Relaxed structures from a DFT study of Ga on Ge's site next to In on Ge's site in Ge (Fd-3m)

They can include metastable forms and reference structures, such as a clean host or a free molecule. Learned potentials proposed many of the starting structures, and made any amorphous part.

A periodic cell (GaGe214In, charge -2), relaxed in HSE06:
216
Lattice="-16.9712 0.0001 0 -0.0001 16.9732 0 0 0 -16.9735" pbc="T T T"
Ge -16.265 0.704 -16.268
Ge -10.603 0.711 -16.267
Ge -4.948 0.706 -16.266
Ge -13.421 3.522 -16.266
Ge -7.795 3.519 -16.267
Ge -2.12 3.544 -16.268
Ge -4.973 6.342 -16.294
Ge -10.608 6.367 -16.266
Ge -13.453 9.195 -16.268
Ge -7.771 9.196 -16.268
In -2.086 9.229 -16.302
Ge -16.255 12.032 -16.293
Ge -10.61 12.022 -16.268
Ge -2.12 14.835 -16.268
Ge -13.413 14.875 -16.273
Ge -7.793 14.866 -16.266
Ge -16.243 6.356 -16.245
Ge -4.959 12.044 -16.245
Ge -12.014 2.115 -14.851
Ge -6.363 2.123 -14.852
Ge -0.707 2.124 -14.854
Ge -14.832 4.933 -14.86
Ge -9.192 4.952 -14.852
Ge -3.532 4.966 -14.855
Ge -12.028 7.784 -14.857
Ge -6.349 7.783 -14.855
Ge -14.863 10.624 -14.855
Ge -9.191 10.609 -14.854
Ge -12.023 13.439 -14.851
Ge -0.692 13.424 -14.855
Ge -6.382 13.455 -14.86
Ge -14.848 16.264 -14.851
Ge -9.199 16.274 -14.851
Ge -3.531 16.259 -14.857
Ge -0.667 7.728 -14.8
Ge -3.588 10.648 -14.8
Ge -13.436 0.707 -13.438
Ge -7.777 0.708 -13.437
Ge -2.121 0.706 -13.439
Ge -16.262 3.537 -13.436
Ge -10.606 3.538 -13.437
Ge -4.943 3.543 -13.444
Ge -2.093 6.342 -13.414
Ge -13.437 6.365 -13.437
Ge -7.772 6.372 -13.444
Ge -16.243 9.172 -13.428
Ge -10.608 9.194 -13.439
Ge -4.973 9.222 -13.414
Ge -13.436 12.014 -13.438
Ge -7.777 12.025 -13.436
Ge -2.143 12.044 -13.428
Ge -4.95 14.85 -13.437
Ge -16.273 14.852 -13.438
Ge -10.608 14.851 -13.438
Ge -14.849 2.121 -12.023
Ge -9.191 2.123 -12.024
Ge -3.536 2.123 -12.024
Ge -0.713 4.925 -11.998
Ge -12.022 4.952 -12.024
Ge -6.36 4.954 -12.027
Ge -14.832 7.788 -12.005
Ge -9.192 7.779 -12.024
Ge -3.532 7.783 -12.039
Ge -12.017 10.611 -12.019
Ge -6.389 10.603 -11.998
Ge -0.71 10.606 -12.043
Ge -14.851 13.436 -12.028
Ge -9.193 13.438 -12.023
Ge -3.527 13.455 -12.005
Ge -12.023 16.265 -12.024
Ge -6.363 16.266 -12.024
Ge -0.705 16.27 -12.019
Ge -16.263 0.709 -10.606
Ge -10.607 0.707 -10.61
Ge -4.95 0.708 -10.61
Ge -13.436 3.537 -10.61
Ge -7.776 3.539 -10.611
Ge -2.12 3.519 -10.592
Ge -16.262 6.364 -10.61
Ge -10.606 6.365 -10.61
Ge -4.943 6.372 -10.615
Ge -13.421 9.193 -10.594
Ge -7.795 9.195 -10.592
Ge -2.12 9.196 -10.616
Ge -16.27 12.017 -10.617
Ge -10.606 12.024 -10.606
Ge -4.951 12.025 -10.61
Ge -13.438 14.85 -10.611
Ge -7.777 14.851 -10.61
Ge -2.122 14.866 -10.594
Ge -12.022 2.122 -9.194
Ge -6.364 2.123 -9.196
Ge -0.705 2.115 -9.188
Ge -14.849 4.951 -9.194
Ge -9.191 4.951 -9.196
Ge -3.536 4.952 -9.195
Ge -12.014 7.778 -9.187
Ge -6.363 7.779 -9.195
Ge -0.707 7.781 -9.196
Ge -14.851 10.61 -9.195
Ge -9.199 10.61 -9.188
Ge -3.534 10.608 -9.196
Ge -12.024 13.438 -9.195
Ge -6.364 13.438 -9.194
Ge -0.706 13.436 -9.195
Ge -14.849 16.264 -9.195
Ge -9.193 16.266 -9.194
Ge -3.537 16.274 -9.187
Ge -13.436 0.707 -7.779
Ge -7.777 0.707 -7.78
Ge -2.121 0.711 -7.784
Ge -16.263 3.534 -7.781
Ge -10.607 3.537 -7.78
Ge -4.95 3.538 -7.78
Ge -13.436 6.365 -7.779
Ge -7.777 6.365 -7.78
Ge -2.122 6.367 -7.779
Ge -16.265 9.195 -7.777
Ge -10.603 9.194 -7.784
Ge -4.948 9.194 -7.779
Ge -13.437 12.025 -7.779
Ge -7.781 12.024 -7.781
Ge -2.12 12.022 -7.777
Ge -16.262 14.85 -7.779
Ge -10.608 14.851 -7.779
Ge -4.95 14.851 -7.779
Ge -14.849 2.122 -6.363
Ge -9.192 2.122 -6.365
Ge -3.537 2.115 -6.373
Ge -0.704 4.947 -6.369
Ge -12.022 4.951 -6.364
Ge -6.363 4.952 -6.365
Ge -14.848 7.779 -6.363
Ge -9.199 7.778 -6.373
Ge -3.531 7.784 -6.358
Ge -12.007 10.609 -6.379
Ge -6.368 10.611 -6.369
Ge -0.707 10.609 -6.355
Ge -14.855 13.432 -6.359
Ge -9.192 13.438 -6.363
Ge -3.536 13.439 -6.363
Ge -12.023 16.264 -6.363
Ge -6.363 16.265 -6.364
Ge -0.706 16.28 -6.379
Ge -10.608 0.707 -4.95
Ge -7.777 3.537 -4.95
Ge -2.122 3.522 -4.965
Ge -16.273 6.366 -4.951
Ge -10.607 6.365 -4.95
Ge -13.413 9.201 -4.973
Ge -7.793 9.193 -4.965
Ge -4.949 12.014 -4.951
Ge -2.115 14.874 -4.974
Ge -16.262 0.706 -4.949
Ge -4.95 0.707 -4.95
Ge -13.438 3.539 -4.949
Ge -4.95 6.365 -4.949
Ge -2.12 9.195 -4.934
Ge -16.264 12.023 -4.934
Ge -10.608 12.025 -4.949
Ge -13.438 14.849 -4.948
Ge -7.776 14.849 -4.948
Ge -3.527 4.933 -3.554
Ge -6.382 7.788 -3.554
Ge -14.83 10.58 -3.556
Ge -0.736 13.457 -3.556
Ge -12.023 2.122 -3.537
Ge -6.364 2.121 -3.537
Ge -0.706 2.122 -3.535
Ge -14.851 4.955 -3.535
Ge -9.193 4.951 -3.537
Ge -12.023 7.779 -3.538
Ge -0.692 7.782 -3.523
Ge -9.192 10.609 -3.535
Ge -3.533 10.624 -3.523
Ge -12.028 13.432 -3.531
Ge -6.36 13.436 -3.535
Ge -14.855 16.26 -3.531
Ge -9.192 16.264 -3.537
Ge -3.536 16.264 -3.538
Ge -13.437 0.706 -2.124
Ge -7.781 0.709 -2.123
Ge -2.12 0.704 -2.121
Ge -16.27 3.545 -2.116
Ge -10.605 3.534 -2.123
Ge -4.951 3.537 -2.124
Ge -13.436 6.366 -2.113
Ge -7.777 6.364 -2.124
Ge -2.143 6.356 -2.143
Ge -16.255 9.22 -2.131
Ge -10.61 9.195 -2.121
Ge -4.959 9.172 -2.143
Ge -13.452 12.023 -2.121
Ge -7.77 12.017 -2.116
Ge -2.095 12.032 -2.131
Ge -16.264 14.835 -2.122
Ge -10.608 14.85 -2.124
Ge -4.949 14.852 -2.113
Ga -0.636 10.68 -0.779
Ge -14.851 2.122 -0.708
Ge -9.199 2.115 -0.709
Ge -3.534 2.124 -0.707
Ge -12.017 4.947 -0.71
Ge -6.389 4.925 -0.702
Ge -0.71 4.97 -0.705
Ge -3.588 7.728 -0.747
Ge -14.863 7.782 -0.723
Ge -9.191 7.781 -0.707
Ge -12.031 10.609 -0.708
Ge -6.345 10.606 -0.705
Ge -9.192 13.436 -0.708
Ge -3.533 13.424 -0.723
Ge -14.83 13.457 -0.679
Ge -12.007 16.28 -0.708
Ge -6.368 16.27 -0.71
Ge -0.707 16.256 -0.708

A periodic cell (GaGe214In), relaxed in HSE06:
216
Lattice="-16.9712 0.0001 0 -0.0001 16.9732 0 0 0 -16.9735" pbc="T T T"
Ge -10.607 0.709 -16.265
Ge -16.272 0.786 -16.274
Ge -7.785 3.54 -16.259
Ge -13.417 3.554 -16.262
Ge -16.264 6.366 -16.266
Ge -10.606 6.374 -16.262
Ge -4.953 6.372 -16.259
Ge -13.442 9.203 -16.268
Ge -7.788 9.193 -16.262
Ge -2.123 9.194 -16.265
Ge -16.279 12.043 -16.281
Ge -10.616 12.03 -16.268
Ge -4.968 12.004 -16.262
Ge -13.456 14.867 -16.282
Ge -7.78 14.851 -16.266
Ge -2.2 14.859 -16.274
Ge -5.001 0.713 -16.211
Ge -2.127 3.587 -16.211
Ge -12.026 7.788 -14.853
Ge -0.707 7.782 -14.851
Ge -14.859 10.624 -14.861
Ge -9.201 10.613 -14.853
Ge -12.037 13.446 -14.861
Ge -0.734 13.445 -14.859
Ge -14.858 16.293 -14.86
Ge -9.195 16.266 -14.851
Ge -12.015 2.128 -14.849
Ge -6.402 2.127 -14.814
Ge -0.707 2.152 -14.824
Ge -14.847 4.955 -14.85
Ge -9.196 4.957 -14.847
Ge -3.541 4.988 -14.814
Ge -6.371 7.783 -14.847
Ge -3.542 10.602 -14.849
Ge -6.369 13.435 -14.85
Ge -3.566 16.266 -14.824
Ge -16.279 14.867 -13.458
Ge -13.433 0.719 -13.435
Ge -7.801 0.706 -13.414
Ge -2.125 0.711 -13.437
Ge -10.604 3.541 -13.431
Ge -4.954 3.54 -13.43
Ge -16.26 3.554 -13.418
Ge -13.436 6.372 -13.438
Ge -7.779 6.365 -13.432
Ge -2.12 6.388 -13.414
Ge -16.266 9.203 -13.444
Ge -10.61 9.197 -13.438
Ge -4.955 9.191 -13.431
Ge -13.443 12.03 -13.445
Ge -7.785 12.023 -13.438
Ge -2.133 12.02 -13.435
Ge -4.968 14.847 -13.418
Ge -10.616 14.854 -13.444
Ge -14.847 2.128 -12.016
Ge -9.199 2.126 -12.008
Ge -3.537 2.124 -12.019
Ge -12.021 4.956 -12.023
Ge -6.365 4.951 -12.014
Ge -0.707 4.963 -12.011
Ge -14.85 7.788 -12.028
Ge -9.195 7.781 -12.022
Ge -3.54 7.786 -12.008
Ge -12.026 10.613 -12.027
Ge -6.37 10.608 -12.023
Ge -0.708 10.61 -12.025
Ge -14.859 13.446 -12.039
Ge -9.201 13.438 -12.028
Ge -3.542 13.434 -12.016
Ge -12.023 16.267 -12.025
Ge -6.376 16.266 -12.011
Ge -0.711 16.27 -12.022
Ge -16.263 0.709 -10.609
Ge -10.608 0.708 -10.609
Ge -4.951 0.706 -10.606
Ge -13.429 3.541 -10.606
Ge -7.774 3.535 -10.599
Ge -2.12 3.537 -10.606
Ge -16.26 6.374 -10.607
Ge -10.605 6.366 -10.607
Ge -4.949 6.361 -10.599
Ge -13.436 9.197 -10.612
Ge -7.779 9.192 -10.607
Ge -2.122 9.195 -10.609
Ge -16.266 12.03 -10.618
Ge -10.61 12.023 -10.612
Ge -4.955 12.016 -10.606
Ge -7.788 14.848 -10.607
Ge -13.442 14.854 -10.618
Ge -2.123 14.851 -10.609
Ge -12.007 2.126 -9.201
Ge -6.358 2.119 -9.184
Ge -0.705 2.122 -9.193
Ge -3.533 4.944 -9.184
Ge -14.845 4.957 -9.197
Ge -9.189 4.951 -9.19
Ge -12.02 7.781 -9.196
Ge -6.364 7.775 -9.19
Ge -0.704 7.783 -9.197
Ge -14.85 10.613 -9.203
Ge -9.195 10.607 -9.196
Ge -3.54 10.594 -9.201
Ge -12.026 13.438 -9.203
Ge -6.371 13.432 -9.197
Ge -0.707 13.436 -9.197
Ge -14.849 16.266 -9.197
Ge -9.196 16.263 -9.197
Ge -3.536 16.264 -9.193
Ge -13.412 0.706 -7.802
Ge -7.781 0.704 -7.782
Ge -2.116 0.702 -7.78
Ge -16.256 3.54 -7.787
Ge -10.597 3.535 -7.775
Ge -4.938 3.525 -7.762
Ge -13.43 6.365 -7.78
Ge -7.773 6.36 -7.774
Ge -2.118 6.368 -7.782
Ge -16.26 9.193 -7.789
Ge -10.605 9.192 -7.78
Ge -4.949 9.184 -7.775
Ge -13.436 12.023 -7.787
Ge -7.779 12.017 -7.78
Ge -2.12 11.999 -7.802
Ge -10.606 14.848 -7.789
Ge -4.953 14.844 -7.787
Ge -16.264 14.852 -7.781
Ge -14.812 2.127 -6.403
Ge -9.183 2.119 -6.359
Ge -6.356 4.942 -6.357
Ge -12.012 4.951 -6.366
Ge -0.697 4.957 -6.371
Ge -14.845 7.783 -6.372
Ge -9.189 7.775 -6.365
Ge -3.533 7.77 -6.359
Ge -12.021 10.609 -6.371
Ge -6.365 10.599 -6.366
Ge -0.707 10.596 -6.377
Ge -14.848 13.435 -6.37
Ge -9.196 13.432 -6.372
Ge -3.541 13.4 -6.403
Ge -12.009 16.266 -6.377
Ge -6.37 16.256 -6.371
Ge -0.705 16.264 -6.362
Ge -3.518 2.104 -6.342
Ge -16.208 0.713 -5.002
Ge -10.604 0.706 -4.951
Ge -13.428 3.54 -4.955
Ge -16.256 6.372 -4.954
Ge -13.429 9.192 -4.955
Ge -2.12 9.191 -4.951
Ge -16.26 12.004 -4.969
Ge -10.605 12.016 -4.955
Ge -4.954 12.015 -4.955
Ge -13.417 14.847 -4.969
Ge -7.785 14.844 -4.954
Ge -2.127 14.796 -5.002
Ge -4.944 0.676 -4.945
Ge -7.76 3.525 -4.939
Ge -2.09 3.53 -4.945
Ge -4.938 6.347 -4.939
Ge -10.597 6.361 -4.95
Ge -7.774 9.184 -4.95
Ge -0.556 2.164 -3.578
Ge -0.707 13.409 -3.566
Ge -3.578 16.115 -3.578
Ge -14.822 16.266 -3.566
Ge -12.018 2.124 -3.538
Ge -6.341 2.104 -3.518
Ge -9.183 4.944 -3.533
Ge -3.518 4.928 -3.518
Ge -14.812 4.988 -3.541
Ge -12.007 7.786 -3.541
Ge -6.358 7.77 -3.533
Ge -0.705 7.779 -3.537
Ge -14.847 10.602 -3.543
Ge -9.199 10.594 -3.541
Ge -3.537 10.605 -3.538
Ge -12.015 13.434 -3.543
Ge -6.402 13.4 -3.541
Ge -9.192 16.264 -3.537
In -2.191 0.777 -2.192
Ge -16.272 14.859 -2.2
Ge -13.435 0.711 -2.125
Ge -7.779 0.702 -2.117
Ge -10.604 3.537 -2.121
Ge -4.944 3.53 -2.09
Ge -16.208 3.587 -2.128
Ge -13.412 6.388 -2.12
Ge -7.781 6.368 -2.118
Ge -2.116 6.366 -2.117
Ge -16.263 9.195 -2.123
Ge -10.608 9.195 -2.123
Ge -4.951 9.191 -2.121
Ge -13.433 12.02 -2.133
Ge -7.801 11.999 -2.12
Ge -2.125 12.022 -2.125
Ge -5.001 14.796 -2.127
Ge -10.608 14.851 -2.123
Ge -9.192 2.122 -0.705
Ge -14.822 2.152 -0.707
Ge -0.705 4.948 -0.705
Ge -12.009 4.963 -0.707
Ge -6.37 4.957 -0.697
Ge -14.849 7.782 -0.708
Ge -9.196 7.783 -0.704
Ge -3.536 7.779 -0.705
Ge -12.023 10.61 -0.709
Ge -6.376 10.596 -0.707
Ge -0.711 10.608 -0.711
Ge -14.858 13.445 -0.734
Ge -9.195 13.436 -0.708
Ge -3.566 13.409 -0.707
Ge -12.021 16.27 -0.711
Ge -6.361 16.264 -0.705
Ge -3.577 2.164 -0.556
Ga -0.515 16.073 -0.515

A periodic cell (GaGe214In, charge -1, net moment 1 μB), relaxed in HSE06:
216
Lattice="-16.9712 0.0001 0 -0.0001 16.9732 0 0 0 -16.9735" pbc="T T T"
Ge -16.263 0.739 -16.265
Ge -10.609 0.707 -16.266
Ge -13.424 3.546 -16.268
Ge -7.781 3.539 -16.261
Ge -16.266 6.362 -16.269
Ge -10.605 6.371 -16.263
Ge -4.952 6.368 -16.261
Ge -13.44 9.2 -16.266
Ge -7.784 9.192 -16.263
Ge -2.121 9.196 -16.266
Ge -16.273 12.043 -16.275
Ge -10.613 12.028 -16.266
Ge -4.959 12.012 -16.268
Ge -13.456 14.86 -16.275
Ge -7.775 14.854 -16.269
Ge -2.153 14.85 -16.265
Ge -4.981 0.721 -16.226
Ge -2.134 3.568 -16.226
Ge -14.849 4.951 -14.851
Ge -12.025 7.784 -14.852
Ge -0.706 7.781 -14.852
Ge -14.858 10.621 -14.86
Ge -9.197 10.612 -14.852
Ge -12.034 13.446 -14.86
Ge -6.365 13.436 -14.851
Ge -9.194 16.265 -14.852
Ge -12.019 2.125 -14.849
Ge -6.393 2.121 -14.823
Ge -0.699 2.138 -14.842
Ge -9.194 4.954 -14.849
Ge -3.535 4.979 -14.823
Ge -6.367 7.781 -14.849
Ge -3.539 10.606 -14.849
Ge -0.736 13.434 -14.849
Ge -14.847 16.295 -14.849
Ge -3.552 16.259 -14.842
Ge -16.273 14.861 -13.457
Ge -13.424 0.709 -13.426
Ge -7.797 0.707 -13.418
Ge -2.122 0.708 -13.445
Ge -16.265 3.546 -13.426
Ge -10.605 3.538 -13.434
Ge -4.952 3.538 -13.434
Ge -13.436 6.368 -13.438
Ge -7.778 6.364 -13.434
Ge -2.121 6.384 -13.418
Ge -16.264 9.2 -13.442
Ge -10.609 9.196 -13.438
Ge -4.952 9.193 -13.434
Ge -13.441 12.028 -13.443
Ge -7.781 12.024 -13.438
Ge -2.123 12.011 -13.426
Ge -10.613 14.852 -13.442
Ge -4.959 14.853 -13.426
Ge -14.847 2.125 -12.02
Ge -9.199 2.124 -12.011
Ge -3.534 2.12 -12.024
Ge -12.021 4.953 -12.023
Ge -6.364 4.95 -12.018
Ge -0.705 4.959 -12.014
Ge -14.85 7.784 -12.027
Ge -9.193 7.78 -12.023
Ge -3.538 7.786 -12.011
Ge -12.025 10.612 -12.027
Ge -6.367 10.609 -12.023
Ge -0.708 10.603 -12.017
Ge -14.858 13.445 -12.036
Ge -9.197 13.437 -12.027
Ge -3.539 13.434 -12.02
Ge -12.016 16.267 -12.017
Ge -6.373 16.264 -12.014
Ge -0.709 16.268 -12.027
Ge -16.264 0.707 -10.61
Ge -10.605 0.707 -10.607
Ge -4.949 0.707 -10.607
Ge -13.432 3.538 -10.607
Ge -7.775 3.535 -10.602
Ge -2.121 3.535 -10.607
Ge -16.261 6.371 -10.607
Ge -10.605 6.365 -10.607
Ge -4.949 6.361 -10.602
Ge -13.436 9.196 -10.611
Ge -7.778 9.192 -10.607
Ge -2.121 9.192 -10.607
Ge -16.264 12.027 -10.614
Ge -10.609 12.023 -10.611
Ge -4.952 12.019 -10.607
Ge -7.785 14.848 -10.607
Ge -13.44 14.852 -10.614
Ge -2.121 14.852 -10.61
Ge -12.009 2.124 -9.2
Ge -6.359 2.12 -9.187
Ge -0.705 2.121 -9.192
Ge -3.534 4.946 -9.187
Ge -14.847 4.954 -9.196
Ge -9.189 4.95 -9.191
Ge -12.021 7.78 -9.195
Ge -6.364 7.776 -9.191
Ge -0.704 7.784 -9.198
Ge -14.85 10.612 -9.199
Ge -9.193 10.608 -9.195
Ge -3.538 10.596 -9.2
Ge -12.025 13.437 -9.199
Ge -6.368 13.434 -9.196
Ge -0.707 13.437 -9.195
Ge -14.849 16.266 -9.195
Ge -9.197 16.264 -9.198
Ge -3.535 16.264 -9.192
Ge -13.416 0.707 -7.798
Ge -7.786 0.704 -7.788
Ge -2.117 0.703 -7.776
Ge -16.259 3.539 -7.783
Ge -10.6 3.535 -7.776
Ge -4.939 3.526 -7.765
Ge -13.432 6.364 -7.779
Ge -7.774 6.36 -7.775
Ge -2.118 6.373 -7.788
Ge -16.261 9.193 -7.786
Ge -10.605 9.193 -7.779
Ge -4.949 9.187 -7.776
Ge -13.436 12.024 -7.782
Ge -7.778 12.019 -7.779
Ge -2.121 12.003 -7.798
Ge -10.606 14.848 -7.786
Ge -4.952 14.846 -7.783
Ge -16.267 14.854 -7.776
Ge -14.821 2.121 -6.394
Ge -9.186 2.12 -6.36
Ge -6.357 4.944 -6.359
Ge -12.016 4.95 -6.365
Ge -0.705 4.964 -6.378
Ge -14.847 7.781 -6.368
Ge -9.189 7.776 -6.365
Ge -3.534 7.773 -6.36
Ge -12.022 10.609 -6.368
Ge -6.364 10.603 -6.365
Ge -0.705 10.599 -6.373
Ge -14.849 13.436 -6.366
Ge -9.195 13.434 -6.369
Ge -3.535 13.408 -6.394
Ge -12.012 16.265 -6.373
Ge -6.377 16.264 -6.378
Ge -0.707 16.266 -6.354
Ge -3.523 2.109 -6.344
Ge -16.223 0.721 -4.982
Ge -10.606 0.707 -4.95
Ge -4.954 0.676 -4.955
Ge -13.432 3.538 -4.953
Ge -2.09 3.541 -4.955
Ge -16.259 6.368 -4.953
Ge -13.432 9.193 -4.953
Ge -2.121 9.192 -4.95
Ge -16.265 12.012 -4.96
Ge -10.606 12.019 -4.953
Ge -4.952 12.019 -4.953
Ge -7.781 14.846 -4.953
Ge -2.135 14.811 -4.982
Ge -13.425 14.853 -4.96
Ge -7.764 3.525 -4.94
Ge -10.6 6.362 -4.95
Ge -4.939 6.35 -4.94
Ge -7.775 9.187 -4.95
Ge -0.607 2.166 -3.581
Ge -0.7 13.428 -3.552
Ge -3.58 16.166 -3.581
Ge -14.84 16.259 -3.552
Ge -12.022 2.12 -3.535
Ge -6.343 2.109 -3.524
Ge -9.186 4.946 -3.535
Ge -3.523 4.929 -3.524
Ge -14.821 4.979 -3.535
Ge -12.009 7.786 -3.539
Ge -6.359 7.773 -3.535
Ge -0.705 7.778 -3.535
Ge -14.847 10.606 -3.54
Ge -9.199 10.597 -3.539
Ge -3.534 10.61 -3.535
Ge -12.019 13.434 -3.54
Ge -6.393 13.409 -3.535
Ge -9.191 16.265 -3.535
Ge -16.263 14.851 -2.153
Ge -13.443 0.708 -2.123
Ge -7.775 0.703 -2.118
In -2.125 0.711 -2.126
Ge -10.605 3.536 -2.121
Ge -4.954 3.541 -2.09
Ge -16.223 3.568 -2.135
Ge -13.416 6.384 -2.121
Ge -7.786 6.373 -2.119
Ge -2.117 6.361 -2.118
Ge -16.264 9.196 -2.122
Ge -10.605 9.192 -2.122
Ge -4.949 9.193 -2.121
Ge -13.424 12.012 -2.124
Ge -7.797 12.003 -2.121
Ge -2.122 12.031 -2.123
Ge -4.982 14.811 -2.135
Ge -10.609 14.852 -2.122
Ge -14.84 2.138 -0.7
Ge -9.191 2.121 -0.706
Ge -0.707 4.939 -0.707
Ge -12.012 4.959 -0.706
Ge -6.377 4.964 -0.705
Ge -14.849 7.781 -0.707
Ge -9.197 7.784 -0.705
Ge -3.535 7.778 -0.706
Ge -12.016 10.603 -0.708
Ge -6.372 10.599 -0.706
Ge -0.709 10.613 -0.709
Ge -14.847 13.434 -0.736
Ge -9.194 13.437 -0.707
Ge -3.552 13.428 -0.7
Ge -12.026 16.268 -0.709
Ge -6.353 16.266 -0.707
Ge -3.58 2.166 -0.607
Ga -0.584 16.143 -0.584
